[PBEsol on HSE06 geometries] SiO2/Si(110) (model 2), Si dangling bond (backed by three Si, a centre of the Pb family) (charge 0; spin moment 1 μB; 2.2 Å into the Si from the interface; nearest its centre are Si at 0.0 Å, Si at 2.3 Å and Si at 2.3 Å) in a stack (remark: atoms' shifts narrowly missed their lab check; one small model of the interface): initial-state Si 2p binding-energy shift caused by the defect (mean over 3 atoms 3.7 Å from the defect's centre) = -0.01 eV, initial-state O 1s binding-energy shift caused by the defect (mean over 2 atoms 3.8 Å from the defect's centre) = -0.01 eV, initial-state Si 2p binding-energy shift caused by the defect (one atom 3.8 Å from the defect's centre) = 0.00 eV, initial-state Si 2p binding-energy shift caused by the defect (mean over 2 atoms 3.9 Å from the defect's centre) = 0.00 eV, initial-state O 1s binding-energy shift caused by the defect (one atom 4.1 Å from the defect's centre) = -0.01 eV